{"formula": "Ag2CdZrS4", "sg": "I-42m, #121", "case": "under biaxial strain of -1.5% in the (100) plane", "xc": "hybrid DFT (HSE06)", "c [angstrom]": 11.56, "density ρ [g/cm3]": 4.602, "average nearest-neighbour interatomic distance [angstrom]": 2.470, "min. S–1NN distance [angstrom]": 2.418, "maximum distance from S to its first-shell neighbors [angstrom]": 2.567, "strain perpendicular to the (100) plane [%]": 2.202}
{"formula": "FePtNi10", "sg": "C2/m", "case": "-2.4% uniaxial strain along [010], other dimensions held", "xc": "DFT (r2SCAN)", "net spin moment [Bohr magnetons per atom]": 0.90}
{"formula": "GdCuMnGe2", "sg": "I-4m2, #119", "case": "-3.6% biaxial strain in (100), no Poisson relaxation", "xc": "DFT (PBEsol)", "remark": "without LO-TO splitting", "highest optical phonon frequency at Γ [cm^-1]": 303}
{"formula": "FrRbTiCl6", "sg": "F-43m, #216", "xc": "hybrid DFT (HSE06)", "me* [mₑ]": 2.91}
{"formula": "HfFe5S6", "sg": "P-31m", "xc": "PET-OMat-S (machine-learned potential)", "remark": "not the ground state; doubtful: the cell and its end members may not have kept one structure", "energy relative to the composition-weighted average of HfS and FeS in their P63/mmc forms [meV atom⁻¹]": -9.286}
{"formula": "CsInS2", "sg": "I4/mcm, #140", "xc": "DFT (r2SCAN)", "density ρ [g/cm3]": 4.216, "average nearest-neighbour interatomic distance [angstrom]": 2.752, "a-axis length [angstrom]": 8.410, "c [angstrom]": 6.947, "mean bond length between the Cs site and its 10 nearest neighbours [angstrom]": 3.601}
{"formula": "chromium(III) chloride (CrCl3)", "sg": "R-3c, #167", "xc": "hybrid DFT (HSE06)", "lowest zone-center optical phonon frequency (negative if imaginary) [cm^-1]": 120.3}
{"formula": "Sr3Cu2AgAs3", "sg": "R32, #155", "xc": "PET-OMat-S (machine-learned potential)", "modulus of rigidity (Hill average) [GPa]": 31.72, "Hill-averaged Young's modulus [GPa]": 79.31, "frequency of the highest optical mode at Γ in the computed cell [cm^-1]": 211.7, "energy relative to the composition-weighted average of SrCuAs and SrAgAs in their P-6m2 forms [meV atom⁻¹]": 0.604, "Poisson's ratio from the Hill-averaged bulk and shear moduli": 0.250, "polycrystalline longitudinal sound velocity [km s⁻¹]": 4.132}